First-principles data

With r2SCAN+rVV10, we obtain for the etch step (*N)2SiF2 + HCl(g) → (*N)SiClF2 + *NH (HCl breaking the Si-N back bond; once the site has reacted with 1 HF) on NH₂/NH-terminated a-Si₃N₄ (4.3 NH₂ nm⁻², 4.3 NH nm⁻²) (at the Si atom initially bonded to two F (1.59, 1.60 Å) and two N (1.71, 1.73 Å), 1.71 Å bond cleaved, 1.16 nm² surface cell) (remark: this method missed its lab check on barriers; a higher saddle may lie on the way; a proton is already shared or passed in the adsorbed state; its edge-sharing tetrahedra may be unusually reactive; one patch of a glass that a learned potential made; one site of one small amorphous model; the saddle covers only a later part of the step; the saddle may be that of another motion; the surface is metastable, as it has a lower form) an energy barrier from the adsorbed reactants to the transition state of 1.50 eV.
Calculations on the etch step H2O2(g) → H2O (near the surface, with no covalent bond to it) + O (on the site's own Si and its neighbour Si), with the surface's Si-Si (the named bond) parted (the first reaction of H2O2 near the Si-Si chain bond of (*Si)(*SiH)2Si(OH)) on H-covered Si(110) with one adatom bound to each topmost Si (simulation box with 1.25 nm² in-plane area) with RPBE//r2SCAN+rVV10 (remark: r2SCAN+rVV10 missed its lab check on barriers; a structure isn't fully relaxed; another bond may react more easily) yield an energy barrier from the adsorbed reactants to the transition state of 0.84 eV, a barrier height relative to the separated reactants of 0.80 eV and a reverse barrier of 5.01 eV.
With HSE06-D3(BJ)//r2SCAN+rVV10, we obtain for the etch step (*Ge)2(*SiH)Ge• + HBr(g) → (*Ge)2(*SiH)GeBr + H(g) (the dangling bond taking Br from HBr) on H-terminated Si₀.₅Ge₀.₅(100)-(2×1) with one H per dimer atom (simulation box with 1.22 nm² in-plane area) (remark: this method missed its lab check on barriers; a lower path may exist; no saddle was found; one random arrangement of the alloy; semilocal DFT tends to lower or remove radicals' barriers) an energy barrier from the adsorbed reactants to the transition state of 0.80 eV.
With rev-vdW-DF2//r2SCAN+rVV10, we obtain for the reaction SiH2CH3* + H* → SiH2* + CH4(g) (elimination from an adsorbed fragment; the group's CH3 leaves with the other site's H) at neighbouring atoms of two dimers in one row (Ge-SiH2CH3 and Ge-H) on otherwise H-covered Ge(001)-2×1 (2.56 nm² cell) (remark: not checked against measurements; a lower path may exist; a spin crossing wasn't calculated; a state with two lone dangling bonds may have a lower, spin-polarized form) an Ea of 2.24 eV.